Computed values

[GW (G₀W₀@HSE06)] Ga7AlP6As2 (space group Cmm2), B substituting for Ga (site 5 of 5), 14.3% B: calculated width of the largest electronic gap close to E_F = 1.736 eV, calculated occupied-unoccupied gap = 1.736 eV
[HSE] Ga4TiO8 (space group P-1): calculated width of the largest electronic gap close to E_F = 4.230 eV, calculated occupied-unoccupied gap = 4.230 eV
[HSE] Cd2HgZnSe4 (space group Amm2), cadmium-site indium, 1 of 8 replaced: calculated width of the largest electronic gap close to E_F = 0.874 eV, calculated occupied-unoccupied gap = 0.000 eV
[ωB97X] CsC2N5 (space group C2/c), carbon-site germanium (3-fold site), 12.5% Ge doping: calculated width of the largest electronic gap close to E_F = 8.078 eV, calculated occupied-unoccupied gap = 8.078 eV
[MS-B86bl] Li2MgI4 (space group Cmmm), neutral I vacancy (5-fold site), 42-atom cell: calculated width of the largest electronic gap close to E_F = 2.590 eV, calculated occupied-unoccupied gap = 1.225 eV
[r2SCANh] LaPbSbO6 (space group P312), neutral hydrogen interstitial defect, 27-atom supercell: calculated width of the largest electronic gap close to E_F = 1.810 eV, calculated occupied-unoccupied gap = 0.738 eV, total magnetization of the cell = 1 Bohr magnetons, maximum local spin moment = 0.207 Bohr magnetons
[HSEsol] thoreaulite (Ta2SnO6): calculated width of the largest electronic gap close to E_F = 3.095 eV, calculated occupied-unoccupied gap = 3.095 eV
[MGGAC] Cd3Se2Te (space group P31m), cadmium-site antimony (next to 4 Se), 1 of 18 replaced (remark: doubtful): calculated width of the largest electronic gap close to E_F = 0.991 eV